First-principles data

Calculations on Li2MgIrGe in No. 160 with PBE with spin-orbit coupling yield a Fermi-surface-averaged spin splitting (GGA-PBE) of 261 meV. With PBE with spin-orbit coupling, we obtain for PbPtSe in No. 152 a Fermi-surface-averaged spin splitting (GGA-PBE) of 109 meV.